Simulation summary

According to RPBE on PBEsol geometries, copper replacing aluminum at the pure edge (1/2)⟨110⟩ dislocation in Al [Fm3̄m] (Burgers vector 1/2⟨110⟩, line along ⟨112⟩, glide plane (111), one defect per 9.8 Å of line) (remark: the same calculation in r2SCAN missed its lab check) has a dislocation binding energy Eb (Eb > 0 means attraction) of 0.17 eV. According to B2GP-PLYP-D3(BJ)//ωB97X-D3(BJ), gaseous GaMe2(CH2tBu) (name: dimethyl(neopentyl)gallium) has a VIE of 8.94 eV. According to harmonic transition-state theory on optB88-vdW//rev-vdW-DF2, the reaction HBr* → Br* + H* on Si-terminated C54-TiSi2(111) precovered with 8.8 Br per nm² (1.36 nm² cell) (remark: the same calculation in rev-vdW-DF2 missed its lab check on clean surfaces' barriers; the surface itself rearranges; the layer has a lower arrangement that the search missed; the layer rearranges into a higher form than its reference, and a lower one may exist; the search may have missed a lower arrangement of the layer; may include a further rebuilding of the surface; the layer is metastable) has a log10 of the backward rate constant in site⁻¹ s⁻¹ at 300 °C and unit coverages of -2.9. At the r2SCAN level, the antipolar Pbca phase of Hf₀.₅Zr₀.₅O₂ with Al substituted on 6.25% of the cation sites and 1.56% of the O sites vacant for charge compensation (clamped to the polar phase's (111) plane at -1% biaxial strain, in its own lowest orientation, one quasi-random Hf15Zr15Al2O63 cell) (remark: not checked against measurements) shows an energy relative to the polar orthorhombic Pca2_1 film of 4.6 meV per formula unit.